{"formula": "Li6Mg3Ga", "sg": "P21/m", "xc": "DFT-r2SCAN", "volumetric mass density [g/cm^3]": 1.64, "ΔE vs. competing phases [meV/atom]": 26, "cohesive energy of the solid [eV atom⁻¹]": 1.85, "electronic density of states at the Fermi level N(E_F) [per eV per atom]": 0.33}
{"formula": "Ti₂CuGe₄", "sg": "Cmcm, no. 63", "xc": "DFT-r2SCAN", "ħω_p (r²SCAN) [eV]": 3.02, "electrical resistivity of a square nanowire 8 nm wide at 300 K (r2SCAN) [uOhm cm]": 47.7, "electrical resistivity due to phonon scattering at 77 K, calculated with Ziman's formula and the r2SCAN functional [uOhm cm]": 4.04, "Drude relaxation time at 300 K (r2SCAN) [fs]": 14.9, "temperature coefficient of the phonon-limited resistivity at 300 K in r2SCAN [% per K]": 0.383, "resistivity ratio of the least conductive to the most conductive direction at the r2SCAN level": 3.37}